Computed values

compound; space group; method; result
Mg14AgGa; Amm2; r2SCAN meta-GGA; "absorption of a small sphere in water (400 to 700 nm) 4.9 μm²/μm³; absorption of a small sphere in water (700 to 1350 nm) 1.1 μm²/μm³"
Sr4Th3PuN8; R-3m; r²SCAN shifted to the HSE06 gap; "calculated onset above band gap 0.10 eV; onset of direct absorption at 10 per μm 2.32 eV; direct absorption at 589 nm 8.2 per μm; efficiency of an ideal solar cell 0.5 μm thick by direct absorption 29.6 %"
Ti2Ta2In; I4/mmm; r2SCAN meta-GGA; states at Fermi level with spin-orbit coupling 0.94 per eV per atom
CsCaBi; P4/nmm; r²SCAN+rVV10; "hole mass (in the ab plane) 2.4 m_e; hole mass (along c) 5.7 m_e"
CaLaIn2; I4/mmm; r2SCAN meta-GGA; "interband ε2 (0.5 eV) 47; interband ε2 (0.75 eV) 30; interband ε2 (1 eV) 46; interband ε2 (1.25 eV) 27; interband ε2 (1.5 eV) 25; interband ε2 (2 eV) 18"
Ag4Mo2O9; P-1; r2SCAN meta-GGA; "magnetisation 0.018 T; spin polarisation at Fermi level -12 %"
La2Ir3AuGe4; P-4m2; r2SCAN meta-GGA; "electrons per atom (filled shells, La 5d) 2.2; band centre from the Fermi level (filled shells, La 5d) -2.78 eV; electrons per atom (filled shells, La 4f) 0.2; band centre from the Fermi level (filled shells, La 4f) -1.97 eV; electrons per atom (filled shells, Ir 5d) 8.1; band centre from the Fermi level (filled shells, Ir 5d) -2.77 eV"
Sc2Ti2O7; C2/m; r2SCAN meta-GGA; "mean Bader charge (Sc) 2.14 e; mean Bader charge (Ti) 2.30 e; mean Bader charge (O) -1.27 e"
YAl2CmO6; Imm2; r2SCAN meta-GGA; "sizes of spin moments (with spin-orbit coupling, Cm) 6.20 μB; net spin moment (with spin-orbit coupling) 6.83 μB per formula unit"
ZrTiAl2; P4/mmm; r2SCAN meta-GGA; "mean Bader charge (Zr) 0.75 e; mean Bader charge (Ti) 0.78 e; mean Bader charge (Al) -0.76 e"
Zr2CrZn16; R3m; r2SCAN meta-GGA; site moments (Cr) 3.57 μB
C18H26CuN4O8S2; P-1; r²SCAN+rVV10; "mean Bader charge (N) -1.26 e; mean Bader charge (H) 0.14 e; mean Bader charge (Cu) 1.20 e; mean Bader charge (C) 0.25 e; mean Bader charge (O) -1.37 e; mean Bader charge (S) 3.38 e"
Y3Au4; R-3; r2SCAN meta-GGA; "absorption of a small sphere in water (400 to 700 nm) 31 μm²/μm³; absorption of a small sphere in water (700 to 1350 nm) 4.6 μm²/μm³"
Rb3Ta2AsS11; Cc; r²SCAN+rVV10 shifted to the HSE06 gap; "refractive index at 589 nm (along b) 2.40; refractive index at 589 nm (at 44° from c) 2.46; refractive index at 589 nm (at 34° from a) 2.71"
Ag2ZrF7; C2/c; r2SCAN meta-GGA; mean spins with what they induce (Ag) 0.50 μB
Y6GaS4; Cmcm; r2SCAN meta-GGA; calculated band gap 0.0 eV
Cs2InPu3O12; C2/m; r²SCAN+U; "field gradient Vzz (Cs) 0.43 ×10²¹ V/m²; field gradient's asymmetry (Cs) 0.76; quadrupole coupling size (Cs) 0.036 MHz; highest NQR line (Cs) 0.007 MHz; field gradient Vzz (In) 6.04 ×10²¹ V/m²; field gradient's asymmetry (In) 0.23"
Pd6Ag5Bi; Cmmm; r2SCAN meta-GGA; "reflectance (450 nm) 55 %; reflectance (550 nm) 61 %; reflectance (633 nm) 61 %; reflectance (650 nm) 62 %"
CaAgIn5; P4/mmm; r2SCAN meta-GGA; "absorption of a small sphere in water (400 to 700 nm) 13 μm²/μm³; absorption of a small sphere in water (700 to 1350 nm) 2.6 μm²/μm³"
Cu2CdSiTe2S2; C2; HSE06 hybrid DFT; calculated band gap 1.6 eV
MnCu2Au5; Pbam; r2SCAN meta-GGA; "nearest neighbours (Mn–Au) 2.72 Å; nearest neighbours (Cu–Au) 2.75 Å"
C7H6ClN3; P2_1/c; r²SCAN+rVV10; formation energy 0.0 eV/atom
BaTl4; C2/m; r2SCAN meta-GGA; "shear modulus 11.0 GPa; Young's modulus 29.6 GPa; Poisson ratio 0.34; density 9.81 g/cm³; hydrostatic bulk modulus 31.4 GPa; universal anisotropy index 0.60"
AgZnIn2; Amm2; r2SCAN meta-GGA; formation energy 0.0 eV/atom